Computed values

We ran AM05 on the (110) surface of FeCo2Ni3 in P4mm (5.2 Å film) (remark: doubtful: it includes the strain energy of another functional's geometry) and found that its E<sub>surf</sub> is 3.07 J m-2.
When the Vac<sub>Ni</sub><sup>0</sup> defect (site 4 of 5) in Mn<sub>3</sub>Co<sub>2</sub>Ni<sub>7</sub> in P2/m, no. 10 (24-atom cell, from the pure elements) is calculated with GGA-PBEsol, the defect formation enthalpy ΔH<sub>f</sub> is 2.17 eV.